Simulation summary

Compound & Symmetry & Case & Method & Remark & Result \\
\hline
amorphous Si3N4 with 4.3 NH2 and 4.3 NH per nm² & - & reaction [CHO2]* + HfCl4 → Cl* + [CHO2]HfCl3 at a full inhibitor layer of HCOOH (bound by HCOOH + NH2* → CHO2* + NH3; 4.3 per nm²), less one molecule per cell,, 1.16 nm² cell & ωB97M-V//r2SCAN+rVV10 & not checked against measurements; an unconfirmed saddle; its edge-sharing tetrahedra may be unusually reactive; one patch of a glass that a learned potential made; the slab has a lower form & E$_{TS}$ relative to the separated reactants -0.43 eV; E$_{a}$ from the adsorbed state 1.24 eV \\
bare monoclinic-phase HfO$_{2}$ (001) substrate & - & surface Hf atom (bonded to 6 O, and to F of the adsorbate; 1.1 Å below the adsorbate-free surface's top heavy atom) beside reacted WF6 (split into F5OW (with O from the slab, on Hf) and F (on Hf)), coverage 0.95 per nm² & PBEsol ΔSCF on r2SCAN+rVV10 geometries & its lab check passed, but had no case like this; the surface is metastable, as it has a lower form; its calibration, in a metal, may not carry over; other products may be lower; less sure for a transition metal in a compound & Hf 4f7/2 core ionization energy (relative to the vacuum level of the surface with no adsorbate, calibrated using one experimental peak) 21.63 eV \\
gas-phase reaction MoO2Br2 + cyclo[NHSiH2NHSiH2] → MoO2(NHSiH2NHSiH2Br)Br & - & second reactant: a molecular model of a silazane ring of two Si; surface modeled: silicon nitride & PW6B95-D3(BJ)//ωB97X-D3(BJ) & not checked against measurements; a structure keeps a stray imaginary mode & enthalpy barrier at 298 K with respect to the free reactants on the singlet potential energy surface -5.6 kJ/mol \\
bcc Fe & Im-3m & In on Fe's site & GGA-PBEsol & - & m$_{loc}$ (solute) 0.0 Bohr magnetons; defect-induced change in total magnetic moment -3.6 Bohr magnetons \\
clean molybdenum (110) surface & - & dicarbonyl(methylcyclopentadienyl)(nitrosyl)molybdenum adsorbed on a full inhibitor layer of (dimethylamino)trimethylsilane (bound by SiMe3(NMe2) → SiC5H14N* + ½ H2; 2.0 per nm²), 1.54 nm² cell & r2SCAN+rVV10 & it binds more strongly between the inhibitors & minimum C(molecule)–H(inhibitor) distance 2.65 Å; vertical position of the precursor's Mo atom relative to the topmost non-hydrogen atom of the unperturbed layer, positive above 2.0 Å; total Bader charge of the adsorbed molecule -0.15 e \\
α-cristobalite SiO$_{2}$(101) surface with 4.9 single silanol groups per nm² & - & cell's unreacted O-H bonds (4, held in place) around the step O-H* + SiMe2(NMe2)2 → O-SiMe(NMe2)2* + CH4, 1.6 nm² cell & PBEsol Born charges & not checked against measurements; rough, from few k-points & total IR absorption intensity of these bonds' stretches in the step's initial state (E-field along the surface normal) 24 km/mol \\
adsorbed Si$_{2}$ on Al/Ir-terminated IrAl(110) & - & - & RPBE//rev-vdW-DF2 & the same calculation in rev-vdW-DF2 missed its lab check & ΔE$_{f}$ [SiH$_{4}$(g)/H$_{2}$(g) reference] -0.52 eV \\
gas-phase ion-pair formation e⁻ + isoprene → CH3C(CH2)CCH2⁺ + H⁻ + e⁻ & - & parent molecule: 2-methyl-1,3-butadiene & r2SCAN-D4//ωB97X-D3(BJ) & not checked against measurements & thermochemical threshold at 0 K 10.73 eV \\
Langmuir–Hinshelwood step NH* + O* → OH* + N* on Si-terminated tetragonal WSi$_{2}$(112) & - & - & rev-vdW-DF2 & - & nitrogen-hydrogen distance in the activated complex (bond being broken) 1.24 Å; H-O bond length in the transition state (forming bond) 1.38 Å; magnitude of the TS imaginary frequency with the slab atoms held fixed 1154 cm-1; net Bader charge of the adsorbate at the transition state -2.79 e; change in forward activation energy on including zero-point energy -0.14 eV \\
S substituting for Si at the (131) twin boundary in C54 TiSi$_{2}$ & - & 2.74 solute atoms per nm², with a the shortest axis and c the longest & r²SCAN & - & closest S-Ti approach 2.47 Å; closest S-Si approach 2.74 Å; Bader charge on the sulfur solute -1.22 e; grain boundary expansion relative to the clean boundary, measured along the boundary normal 0.07 Å \\
dimerized Si(100) slab (2×1 reconstruction, one terminal H per dimer atom) & - & band of the Si-H stretch of SiH bonded to three Si (3 modes per cell) at the reacting site after the step Si-H* + SiCl4 → Si-SiCl3* + HCl, 1.2 nm² cell & GGA-PBEsol & the product may have lower forms & mean length of the bonds involved in the stretch 1.503 Å \\
gaseous TaMe & - & name: methyltantalum & ωB97X-D3(BJ) & - & vibrational zero-point energy 0.897 eV; lowest vibrational frequency in the harmonic approximation 387 cm-1; highest harmonic vibrational frequency 3084 cm-1 \\